DFT results

Q: What does transition-state theory on ωB97M-V//PBE0-D3(BJ) give for the gas-phase reaction SiH4 + H2S → SiH3(SH) + H2 (remark: not checked against measurements; the barrier from the reactants' complex may be much higher)?
A: The log10 of the pseudo-first-order rate constant in s⁻¹ at 100 Pa of co-reactant and 200 °C is -18.9, the log10 of the pseudo-first-order rate constant in s⁻¹ at 100 Pa of co-reactant and 300 °C is -14.9 and the log10 of the pseudo-first-order rate constant in s⁻¹ at 100 Pa of co-reactant and 400 °C is -12.0.

Task: estimate the HSE06 ΔSCF on r2SCAN+rVV10 geometries result for a surface O atom (bonded to Hf, and to Ti of the adsorbate; accepting an H bond from O; 0.1 Å above the adsorbate-free surface's top heavy atom) beside the adsorbed product of the step O-H* + TiCl4 → O-TiCl3* + HCl on hydroxylated (-111) surface of monoclinic HfO2 with 2.3 terminal and 2.3 bridging OH groups per nm² (coverage 0.76 per nm²) (remark: its lab check passed, but had no case like this; the product may have lower forms).
Answer: O 1s core-level binding energy (CLBE, from the surface's pre-adsorption vacuum level, aligned to one measured peak) 535.48 eV and O 1s core-level shift with respect to the substrate line 0.28 eV

Task: estimate the PBEsol ΔSCF on r2SCAN+rVV10 geometries result for a C atom (bonded to 2 H and 2 C; one of 2 alike) of intact adsorbed Ru(EtCp)2 on clean Ru(0001) (coverage 0.99 per nm²) (remark: not checked against measurements; at best metastable, as a reacted form is lower).
Answer: core-level C 1s binding-energy shift (relative to C bonded to 2 H and 2 C in gaseous Ru(EtCp)2, after adding the adsorbate-free surface's work function) -0.30 eV

Q: What does r2SCAN+rVV10 give for the ligand transfer O* + MoF6 → O-MoF5* + F*, which hands F to a top Zn atom (originally bonded to 3 O) on wurtzite-type ZnO(10-10), clean surface (1.34 nm² cell) (remark: not checked against measurements)?
A: The ΔE_ads before reaction (negative if bound) is -2.39 eV and the reaction energy from the separated reactants to the product is -2.08 eV.